w-boron arsenide / GGA-PBE / formation energy -0.01 eV per atom
Sr2ZrRuO6 (I4/m) / GGA-PBEsol / formation energy -2.67 eV per atom
Ba2CdHgO4 (Pmn21) / GGA-PBEsol / formation energy -1.70 eV per atom
HfGe5N8 (R-3m) / DFT-LDA / formation energy -0.49 eV per atom
Al8Se7S (Cm) / PBE+D3(BJ) / formation energy -0.69 eV per atom
SiSn (C2/c) / PET-OMAD-S (machine-learned potential) / formation energy 0.09 eV per atom
WMo2ReS8 (P3m1) / optB88-vdW (remark: doubtful: it includes the strain energy of another functional's geometry) / formation energy -0.94 eV per atom
NbW3S8 (Pmm2) / rev-vdW-DF2 / formation energy -1.02 eV per atom
Ga7CCl12 (R-3) / GGA-PBE / formation energy -0.64 eV per atom
GaAlBP3 (P3m1) / r²SCAN / formation energy -0.34 eV per atom
Pb5S4Se (I-4m2) / PET-OMat-S (machine-learned potential) / formation energy -0.40 eV per atom
InBPSb (Pmm2) / SevenNet-l3i5 (machine-learned potential) / formation energy 0.04 eV per atom